compound  symmetry  method  germanium mean force constant ⟨F⟩ calculated with PBEsol [N/m]
NdAl2Ge2  P-3m1  PBEsol, harmonic  135